Calculated properties

- monoclinic HfO₂, space group P21/c, doped with lanthanum (18.8% of cation sites) and containing 4.69% compensating oxygen vacancies, stress-free, one quasi-random Hf26La6O61 cell: HSE06 on r2SCAN+rVV10 geometries (remark: not checked against measurements) calculated bandgap (counting any defect levels) 5.50 eV
- an adlayer of atomic Cl on Al/Ru-terminated RuAl(110), 1.01 nm² cell: rev-vdW-DF2 (remark: a forced packing, past saturation) Φ at 15.8 adsorbates per nm² 6.17 eV, Δq_Bader per adsorbate (mean, negative for electron gain) at 15.8 nm⁻² -0.41 e
- a-In–Ga–Zn–O with cation ratio In:Ga:Zn = 2:2:1, In atom (bonded to 6 O at 2.09 to 2.30 Å), defect-free, quenched sample 8: r2SCAN with semicore states (remark: such values missed their lab check, which had only other elements; a learned potential made the glass) quadrupole coupling constant C_Q of ¹¹⁵In -192 MHz
- initially bare NiSi(010), in the setting Pnma, whose b is the shortest axis, after adsorbing 7.1 I per nm², removal of one surface atom as SiI4(g), 1.13 nm² cell: r2SCAN+rVV10 (remark: not checked against measurements; a rebuilt layer, which a real surface needn't reach; an upper bound; the starting surface has a lower form) E_removal (easiest site found, any ligands from the surface) 4.32 eV